First-principles data

Within PBE0, HfMo2O8 [P4/nnc] is found to have a cell volume per atom of 15.1 Å³/atom.